MnBr2 (C2/m) (at 4.5 GPa) was studied in rev-vdW-DF2, where its cell parameter a equals 6.398 angstrom, its b lattice parameter equals 3.701 angstrom, its lattice parameter c equals 5.810 angstrom, its crystallographic density Dx equals 5.185 g/cm^3, its mean nearest-neighbor separation equals 2.619 angstrom and its distance from manganese to the closest atom in its first coordination shell equals 2.619 angstrom. As measured, MnBr2 (P-3m1) at ambient pressure has a density of 4.385 g/cm³ (298 K, specific gravity 25/4 C). Within PBE, MnFePt6 (Fm-3m) (on the lattice of MnFeNi6) (remark: doubtful) is found to have a magnetic moment per atom of 0.93 μ_B/atom. aluminum tantalate (#115) (with the lattice vectors of ScTaO₄) was studied in HSE06, where its theoretical min. direct gap equals 4.185 eV. tantalum pentoxide (#59) was studied in PBE, where its theoretical VBM–CBM gap equals 2.27 eV. Measurements on Ta2O5 (phase not stated) find a band gap of 3.9 eV.